DFT (r2SCAN) predicts that AgNiSbS3 in P212121 has a formation energy of -0.30 eV/atom.
r²SCAN+rVV10 gives Sr3CaPt intermetallic in C2/c a formation energy of -0.42 eV/atom.
DFT (r2SCAN) gives SrAcON in P4/mmm a formation energy of -2.10 eV/atom.
DFT (r2SCAN) predicts that La2Mg17 intermetallic in P63/mmc has a formation energy of -0.09 eV/atom.
r²SCAN+U predicts that MnSb2O6 in C2/m has a formation energy of -1.73 eV/atom.
DFT (r2SCAN) gives La4Fe3Al16 intermetallic in P4/mmm a formation energy of -0.31 eV/atom.
DFT (r2SCAN) gives LaNiSn3 intermetallic in Pmn21 a formation energy of -0.55 eV/atom.
In the lab, GeO (phase not stated) shows a formation enthalpy of -262 kJ/mol (298 K). r²SCAN+rVV10 gives GeO in I4/m a formation energy of -1.19 eV/atom.